With WC, we obtain for ordered PbS₀.₅Se₀.₅ [#123] (remark: doubtful: it includes the strain energy of another functional's geometry) a total energy with respect to the C2/m structure of 6.54 meV/atom.
With HSE06@PBE, we obtain for CdK₄P₂ [#166] (+3% uniaxial strain along [0001], other dimensions held) a calculated band gap E_g of 1.55 eV.
Calculations on Al₆GaScN₈ [#12] with GGA-PBEsol yield a ρ of 4.553 g/cc, a mean nearest-neighbour (NN) spacing of 2.012 Å, a lattice parameter a of 9.215 Å, a unit-cell edge length b of 4.177 Å, a unit cell dimension c of 8.230 Å and a β angle of the conventional unit cell of 116.5 deg.
Calculations on 3C-SiC [F-43m] (+1.5% biaxial strain in the (111) plane) with PBE+D3 yield a hole eff. mass (directional harmonic avg.) of 0.500 m_e, an energy relative to the unstrained structure of 7.531 meV/atom and an average in-plane normal stress (+ tensile, − compressive) of 8.266 GPa. As measured, unstrained SiC (3C, F-43m) has a hole mass of 0.45 m_e.